Computed values

r2SCAN run on Fe5Co4Ni (P4/m), neutral Fe vacancy (next to 8 Co), 30-atom cell, from the pure elements (remark: doubtful: it includes the strain energy of another functional's geometry) finished: E_form = 1.91 eV
SOGGA11 run on YCu7O12 (#204), neutral oxygen interstitial, 40-atom cell, from the pure elements (remark: doubtful: it includes the strain energy of another functional's geometry) finished: E_form = 3.44 eV
PBEsol+D3(BJ) run on Al8PAs3Sb4 (#6), neutral antimony vacancy (site 4 of 4), 32-atom cell, from the pure elements (remark: doubtful: it includes the strain energy of another functional's geometry) finished: E_form = 3.18 eV
HSE06 run on Y8Si3Te4Se (#166), neutral yttrium vacancy (next to 3 Si and 3 Te), 32-atom cell, from the pure elements (remark: doubtful: it includes the strain energy of another functional's geometry) finished: E_form = 4.58 eV
LDA run on Ge3Bi2S6 (#160), neutral bismuth interstitial, 33-atom cell, from the pure elements (remark: doubtful: it includes the strain energy of another functional's geometry) finished: E_form = -0.45 eV
PBEsol run on LaPt2Zn4 (P42/mnm), neutral Pt-on-Zn antisite, 28-atom cell, from the pure elements finished: E_form = -0.42 eV
PBEsol run on Ga2STe2 (#44), neutral gallium antisite on the tellurium site, 35-atom cell, from the pure elements finished: E_form = 1.75 eV
r2SCAN run on MgSc2MoO6 (#146), neutral magnesium antisite on the scandium site (site 1 of 2), 40-atom cell, from the pure elements finished: E_form = 2.01 eV
r2SCAN run on HfFe4Al (#216), neutral iron vacancy, 24-atom cell, from the pure elements (remark: doubtful) finished: E_form = 2.01 eV
HSE06 run on TaSi3C4 (#38), neutral silicon vacancy (site 1 of 2), 32-atom cell, from the pure elements (remark: doubtful: it includes the strain energy of another functional's geometry) finished: E_form = 2.50 eV
mBEEF run on In3Se2S (#12), neutral selenium antisite on the sulfur site, 36-atom cell, from the pure elements (remark: doubtful: it includes the strain energy of another functional's geometry) finished: E_form = 0.19 eV
AM05 run on Ca6VO8 (#139), neutral calcium interstitial, 30-atom cell, from the pure elements (remark: doubtful: it includes the strain energy of another functional's geometry) finished: E_form = -1.52 eV
r2SCAN run on Zr4VC2N3 (#44), neutral nitrogen vacancy (site 1 of 3), 30-atom cell, from the pure elements finished: E_form = 2.71 eV
r2SCAN run on Sc3In3Al2N8 (P3m1), neutral In-on-Al antisite (site 2 of 2), 32-atom cell, from the pure elements finished: E_form = 3.19 eV
HSE06 run on HfMo2N3 (#182), neutral hafnium antisite on the molybdenum site (site 2 of 2), 36-atom cell, from the pure elements (remark: doubtful: it includes the strain energy of another functional's geometry) finished: E_form = -2.19 eV
HSE06 run on Cd4SSe2Te (#38), neutral selenium vacancy, 32-atom cell, from the pure elements finished: E_form = 2.70 eV
PBEsol run on NaLi2Sb (#225), neutral lithium antisite on the antimony site, 32-atom cell, from the pure elements (remark: doubtful) finished: E_form = 3.47 eV
LDA run on YSnSe2O (P4/nmm), neutral Se vacancy (4-fold site), 30-atom cell, from the pure elements (remark: doubtful: it includes the strain energy of another functional's geometry) finished: E_form = 1.31 eV
PBEsol run on Cd6SSe2Te3 (#115), neutral cadmium vacancy (site 1 of 3), 24-atom cell, from the pure elements (remark: doubtful: the cell, or its vacuum, may be too small for this result) finished: E_form = 2.29 eV
SevenNet-l3i5 (machine-learned potential) run on MgZr2N (#160), neutral nitrogen vacancy, 28-atom cell, from the pure elements finished: E_form = 3.17 eV
MS1 run on Ga6Al2N5P3 (Pm), neutral Ga vacancy (site 2 of 6), 32-atom cell, from the pure elements (remark: doubtful: it includes the strain energy of another functional's geometry) finished: E_form = 4.76 eV
r2SCAN run on LaCu6Si2 (P4/mmm), neutral Si vacancy, 36-atom cell, from the pure elements finished: E_form = 2.06 eV
r²SCAN+rVV10 run on Nb2W2STe7 (#156), neutral niobium antisite on the tungsten site (next to 3 S and 3 Te), 36-atom cell, from the pure elements finished: E_form = -1.84 eV
PBEsol run on Y4Zn3In (R-3m), neutral Zn vacancy (8-fold site), 32-atom cell, from the pure elements finished: E_form = 1.46 eV
MACE-MPA-0+D3(BJ) (machine-learned potential) run on ordered MoS1.75Te0.25 (#156), neutral sulfur vacancy (site 3 of 7), 36-atom cell, from the pure elements finished: E_form = 3.01 eV
LDA run on Mo7Cr (R-3m), neutral Mo-on-Cr antisite, 32-atom cell, Cr-rich (remark: doubtful: it includes the strain energy of another functional's geometry) finished: E_form = -0.64 eV
HSE06 run on In4GaAlN6 (#143), neutral nitrogen interstitial, 36-atom cell, from the pure elements (remark: doubtful: it includes the strain energy of another functional's geometry) finished: E_form = 3.41 eV
r2SCAN run on Ir3CoSi2 (Pmc21), neutral Co-on-Ir antisite (next to 8 Ir and 5 Si), 24-atom cell, from the pure elements finished: E_form = 0.11 eV
optB88-vdW run on Sn5Se4 (#14), neutral tin vacancy (next to 3 Se and 3 Sn), 36-atom cell, Sn-rich (remark: doubtful: it includes the strain energy of another functional's geometry) finished: E_form = 0.77 eV
PBEsol run on Pd3Au2In2 (#166), neutral palladium vacancy (14-fold site), 28-atom cell, from the pure elements finished: E_form = 1.21 eV
r2SCAN run on BaLa2Se3 (#164), neutral lanthanum antisite on the barium site, 24-atom cell, from the pure elements finished: E_form = 0.49 eV
r²SCAN+rVV10 run on PbCd3SSe3 (#25), neutral selenium vacancy (next to 3 Cd and 1 Pb), 32-atom cell, from the pure elements (remark: doubtful: it includes the strain energy of another functional's geometry) finished: E_form = 2.49 eV